DFT results

TiZrZn2N4 (space group Pc) by the study of doping limits (r²SCAN, against HSE06's band edges) -> p-type Fermi-level pinning energy above the valence-band maximum 1.19 eV, depth of the n-type pinning level below the bottom of the conduction band 0.94 eV, doping limit (lesser of n-type and p-type) 0.94 eV